Simulation summary

Q: What does r2SCAN meta-GGA give for Sc2MnFe3 (20-25) in R-3m, rhombohedral?
A: The E_surf is 1.94 J/m².

Task: estimate the HSE06 hybrid DFT result for KCu3Te2 in C2/m, monoclinic.
Answer: calculated energy band gap 1.11 eV

Q: What does r²SCAN+rVV10 give for α-ZrMo2O8?
A: The net spin moment is 0.00 Bohr magnetons per atom.

Task: estimate the r2SCAN meta-GGA result for ReSbO6 in P4/mmm, tetragonal.
Answer: mean atomic volume 13.7 Å³/atom

Task: estimate the r²SCAN+rVV10 result for Y3Te2Se in C2/m, monoclinic.
Answer: formation energy -1.71 eV/atom

Q: What does r²SCAN+rVV10 give for Sc3Si2 in P4/mbm, tetragonal?
A: The density ρ is 3.29 g/cm^3, the decomposition energy (negative if stable) is 54 meV per atom, the atomization energy per atom is 5.24 eV/atom and the density of states at the Fermi level is 0.76 per eV per atom.

Q: What does r2SCAN meta-GGA give for SrRh4Sb2 in P42/mnm?
A: The net spin moment is 0.00 Bohr magnetons per atom.

Q: What does r2SCAN meta-GGA give for LaCu5Si3 in Cmcm, orthorhombic?
A: The shear modulus G is 58 GPa and the Young modulus is 150 GPa.